- C7H5N3S2 [P21/c, no. 14]: DFT-HSE06 theoretical minimum direct band gap 2.89 eV, theoretical SOC-corrected band gap 2.81 eV
- PbSnGeBr6 [P42nm, no. 102]: r2SCAN+rVV10 theoretical minimum direct band gap 2.08 eV, theoretical SOC-corrected band gap 1.49 eV
- Ca2ScSbO6 [P21/m, no. 11]: DFT-HSE06 theoretical minimum direct band gap 4.81 eV, theoretical SOC-corrected band gap 4.72 eV, theoretical smallest same-k valence-to-conduction gap with SOC 4.81 eV
- Fe2Ta2O7 [C2/m, no. 12]: DFT-HSE06 theoretical minimum direct band gap 3.02 eV, theoretical SOC-corrected band gap 2.98 eV
- BaCr(PO4)2 [C2/m, no. 12]: DFT-HSE06 theoretical minimum direct band gap 1.92 eV
- tritin tetraoxide [P42/mbc, no. 135]: DFT-HSE06 theoretical minimum direct band gap 2.43 eV, theoretical SOC-corrected band gap 2.34 eV, theoretical smallest same-k valence-to-conduction gap with SOC 2.42 eV; vs expt.: Sn3O4 (phase not stated): optical gap = 2.62 eV (hydrothermally grown microspheres)
- FrAu [Pm-3m, no. 221]: DFT-HSE06 theoretical minimum direct band gap 1.84 eV, theoretical SOC-corrected band gap 1.08 eV, theoretical smallest same-k valence-to-conduction gap with SOC 1.70 eV
- LiCePo2 [R-3m, no. 166]: r2SCAN+rVV10 theoretical minimum direct band gap 0.98 eV, theoretical SOC-corrected band gap 0.79 eV